Calculated properties

r2SCAN+rVV10 predicts that the band of the rock of AsH2 bonded to Si (one mode per cell) at the reacting site after the step AsH3(g) → AsH2* + H* (at the two atoms of one dimer (bare Si and bare Si)) on clean Si0.75Ge0.25(001)-2×1 (2.4 nm² cell) (remark: not checked against measurements; the product may have lower forms) has an IR intensity per cell with the field normal to the surface of 1.7 km/mol.
CCSD(T)//ωB97X-D3(BJ) gives gaseous FeH (name: iron monohydride) (remark: spin-contaminated) an adiabatic electron affinity E$_{ea}$ of 0.93 eV.
B2GP-PLYP-D3(BJ)//ωB97X-D3(BJ) gives electron-impact dissociative ionization of gaseous PCl$_{2}$(hmds) to neutral PCl$_{2}$ and a rearranged hmds⁺ cation, with 2 electrons leaving (hmds: bis(trimethylsilyl)amido) (remark: not checked against measurements) an E$_{th}$ (thermochemical, 0 K) of 9.27 eV.
r²SCAN gives aluminium arsenide (AlAs) [F$\bar{4}$3m] (relaxed shear on the (111) plane in the [11$\bar{2}$] direction at a fixed hydrostatic pressure of −2 GPa, stress and strain measured from equilibrium at that pressure) a shortest interatomic distance d(Al–As) at the highest stress for pairs that were neighbours before straining of 2.46 Å and a longest Al-As distance at maximum stress among pairs that are neighbours in the undeformed lattice of 2.58 Å.
PBEsol ΔSCF on r2SCAN+rVV10 geometries gives a surface Pd atom (bonded to 9 Pd, and to Si and Cl of the adsorbate; 0.2 Å above the adsorbate-free surface's top heavy atom) beside reacted Si2Cl6 (split into Cl3Si (on Pd), 2 × Cl (on Pd) and ClSi (on Pd)) on adsorbate-free Pd (111) facet (θ = 0.95 nm⁻²) (remark: its lab check passed, but had no case like this; other products may be lower) a Pd 3d5/2 core-level binding energy (CLBE, Fermi-level reference, aligned to one measured peak) of 335.64 eV and a binding energy offset of the palladium 3d5/2 photoemission peak from the substrate's own peak of 0.56 eV.
r2SCAN ΔSCF predicts that F on O's site next to a vacancy of La in rhombohedral LaAlO3 [R-3c] (charge -2, atom: F with 2 Al at 1.98 Å and 3 La at 2.70 to 2.93 Å, part of the defect) (remark: such values missed their lab check, which had only other elements) has a F 1s core-level shift with respect to F_O in the +1 charge state of -0.76 eV, an initial-state term of ΔE$_{B}$(F 1s) (reference: F on the O site, defect charge +1) of -0.87 eV and a final-state component of the F 1s CLS (vs. F_O with q = +1) of 0.11 eV.
ωB97M-V/SMD//B3LYP-D4 with 12 explicit outer waters predicts that the formation of the [Cd(C$_{2}$H$_{5}$O$_{7}$P$_{2}$)(H$_{2}$O)$_{4}$]⁻ anion by H⁺ release from aqueous [Cd(C$_{2}$H$_{6}$O$_{7}$P$_{2}$)(H$_{2}$O)$_{4}$] (ligand, in any protonation state: 1-hydroxyethane-1,1-diphosphonate) (remark: this method missed its lab check; the method's mean absolute error on like measurements is 1.6 log units) has an acid ionization constant (pK_a) at 25 °C of 5.5 and a standard free energy of reaction (ΔG°_r, 25 °C) of 31.2 kJ mol⁻¹.
PBEsol ΔSCF on r2SCAN+rVV10 geometries gives a C atom (bonded to H, O and 2 C) of intact adsorbed AlMe2(OiPr) on bare NiSi(010), in the setting Pnma, whose b is the shortest axis (coverage 0.44 per nm²) (remark: its lab check passed, but had no case like this; the thin slab distorts; the surface is metastable, as it has a lower form; at best metastable, as a reacted form is lower) a C 1s core-level binding energy (CLBE, Fermi-level reference, aligned to one measured peak) of 286.67 eV.
optB88-vdW//rev-vdW-DF2 gives the reaction RuCp2(g) + 6 AlH3(N(CH3)3)(g) → RuAl6(s) + 6 N(CH3)3(g) + 5 C2H4(g) + 4 H2(g) (remark: this method missed its lab check, putting depositions too far uphill) a reaction energy from total electronic energies of -1.36 eV, a ΔG$_{rxn}$ (200 °C, each gas at 1 bar) of -6.35 eV, a ΔG$_{rxn}$ (300 °C, each gas at 1 bar) of -7.46 eV and a ΔG$_{rxn}$ (400 °C, each gas at 1 bar) of -8.56 eV.
harmonic transition-state theory on rev-vdW-DF2 predicts that the reaction IrO(EtCp)* → IrO* + (EtCp)* on Ir(100) (remark: this method missed its lab check on barriers) has a log10 of the backward rate constant in site⁻¹ s⁻¹ at 300 °C and unit coverages of -2.5.
r2SCAN+rVV10 predicts that the reaction O-W(NtBu)2(NMe2)* + OH → O-W(NtBu)2(OH)* + NMe2 (ligand's substitution by a radical; following O-H* + W(NtBu)2(NMe2)2 → O-W(NtBu)2(NMe2)* + HNMe2; the grafted W is bonded to one O of the surface) on α-cristobalite SiO2(101) with 4.9 single silanols per nm² (1.63 nm² cell) has an interatomic distance of the newly created W-O bond in the reaction product of 1.90 Å.
HSE06-D3(BJ)//r2SCAN+rVV10 predicts that the reaction AlMe3 → AlMe2* + Me* (dissociative adsorption) on bare Cu2O(111) (slab area 1.24 nm² per cell) (remark: the reference surface relaxed to a lower form; the saddle covers only part of the step) has a computed thin-slab band gap including surface states at the transition state of 2.08 eV.
r²SCAN gives a N$_{C}$-H$_{i}$ pair in diamond (carbon) (total spin moment of 1 μB in the +1 charge state and 0 μB in the 0 charge state) (remark: this method missed its lab check) a (+/0) level relative to the valence band maximum of 0.42 eV and a (+/0) level's depth below the conduction band minimum of 3.93 eV.
RPBE//r2SCAN+rVV10 predicts that the reaction La(Me2amd)* + 2 Cl* → La vacancy + LaCl2(Me2amd)(g) (Me2amd = N,N'-dimethylacetamidinate) at a top La atom (originally bonded to 8 Cl) on (10$\bar{1}$0)-oriented LaCl$_{3}$ surface (1.96 nm^2 surface supercell) (remark: not checked against measurements) has an energy cost of releasing the etch product from the surface into the gas phase of 1.37 eV.
LAK on r2SCAN geometries predicts that a Ga atom (bonded to 4 O; 3.85 Å from the defect) at interstitial H (charge -1; as H on metal; nearest metals Zn at 1.6 Å, Zn at 1.8 Å, Ga at 3.1 Å, Ga at 3.1 Å and Zn at 3.3 Å) in amorphous gallium zinc oxide with an atomic Ga:Zn ratio of 1:1 (remark: such values missed their lab check; a learned potential made the glass; usually not the lowest form at this charge; the sign means little, as η is near 1) has a nuclear quadrupole coupling constant C_Q of ⁷¹Ga of -7.2 MHz.
HSE06 predicts that the Fe$_{i}$ defect in bixbyite dysprosium(III) oxide (remark: a lower state may be missing; this method missed its lab check) has a highest stable charge state of 3 e.
r²SCAN gives an O atom (bonded to 3 In and 1 Zn at 2.06 to 2.22 Å) in amorphous indium zinc oxide with an atomic In:Zn ratio of 1:1 (quenched, defect-free, sample ID 6) (remark: such values missed their lab check; a learned potential made the glass) a NQCC C_Q for ¹⁷O of -1.56 MHz and an electric-field-gradient (EFG) asymmetry η of 0.54.
LAK on r2SCAN geometries gives a metal with a share of the trapped electrons at interstitial H (charge -1; with two electrons trapped on metals) in a-In–Ga–Zn–O with cation ratio In:Ga:Zn = 1:2:1 (remark: such values missed their lab check, which had only other elements; a learned potential made the glass; some sites may ionize in a larger cell; most sites include a lasting rearrangement of the glass; most sites are probably less stable than at charge +1) a ¹¹⁵In C_Q magnitude (mean of the 4 sites with 5 O neighbors) of 334 MHz.
HSE06-D3(BJ)//r2SCAN+rVV10 predicts that the etch step *OH + *OH → *O + H2O(g) (H2O forming from OH and a neighbouring OH; once the site has reacted with 2 HCl) on bare tetragonal SrTiO3(001), TiO2-ended (1.21 nm² cell) (remark: not checked against measurements; the initial surface may have a lower form) has an E$_{act}$ of 0.90 eV and a reverse reaction barrier with the products still adsorbed of 0.14 eV.
harmonic transition-state theory on RPBE//rev-vdW-DF2 predicts that Cl loss from SiCl$_{2}$* to give SiCl* and Cl* on the Si-terminated (110) facet of Mo$_{3}$Si already carrying 8.9 C adatoms per nm² (cell cross-section 1.35 nm^2) (remark: the surface itself rearranges; an adsorbed state may be short-lived; the saddle has no imaginary mode on a rigid slab; may include a further rebuilding of the surface) has a log10 k$_{f}$(200 °C) in s⁻¹ of 9.8, a log10 k$_{f}$(300 °C) in s⁻¹ of 10.4 and a log10 k$_{f}$(400 °C) in s⁻¹ of 10.8.
RPBE predicts that Cl diffusion along the coincidence interface of Ir(111) with Ti-terminated TiN(111) (matched at 16:13 surface cells, rotated by 13.9°, TiN strained by 0.8% and 0.8%) (remark: the same calculation in r2SCAN missed its lab check; an idealized interface) has an energy of the segregated solute minus that at its most stable site in bulk Ir of -2.08 eV.
harmonic transition-state theory on rev-vdW-DF2 predicts that H loss from Si$_{2}$H$_{6}$* to give SiH$_{3}$SiH$_{2}$* and H* on the Si-terminated (10$\bar{1}$2) facet of NbSi$_{2}$ already carrying 16.3 F adatoms per nm² (cell cross-section 1.53 nm^2) (remark: this method missed its lab check on clean surfaces' barriers; the layer has a lower arrangement that the search missed; the surface itself rearranges; the layer rearranges into a higher form than its reference, and a lower one may exist; may include a further rebuilding of the surface) has a log10 of the reactive sticking coefficient at 300 °C, neglecting site blocking by the layer of -14.6.
DD-r2SCAN gives the Cu$_{Ti}$ defect in rutile titania [P4$_{2}$/mnm] (total spin moment of 4 μB in the +1 charge state and 3 μB in the 0 charge state) (remark: the same atoms are lower as another defect; depends on the cell's size; the host also self-traps holes; such values missed their lab check) a vertical hole photoionization energy of the defect in charge state +1 of 1.66 eV.
LAK with a full core hole on r2SCAN geometries gives an O atom (of a hydroxyl; neighbours Zn at 1.97 Å (which has 4 O), Ga at 2.21 Å (5 O), In at 2.25 Å (6 O); H at 0.968 Å; 0.97 Å from the defect) at interstitial H (charge +1; as a hydroxyl; nearest metals Zn at 2.5 Å, Ga at 2.7 Å, In at 2.8 Å, Zn at 2.9 Å and Zn at 3.0 Å) in a-InGaZnO$_{4}$ (low density, 5.53 g/cc) (remark: such values missed their lab check; a learned potential made the glass) an O K-edge absorption onset shift relative to the same atom without the defect of 1.82 eV and an O K-edge NEXAFS centroid shift referenced to the same atom without the defect of 0.61 eV.